formula & functional & ideal work of separation (W$_{sep}$) [J/m^2] & shortest nearest-neighbor distance across the interface [Å] & interfacial dipole [eV] \\
\hline
cubic SrF$_{2}$(111)/rhombohedral KPrS$_{2}$(0001) & r2SCAN+rVV10 & 0.367 & 2.73 & 1.46 \\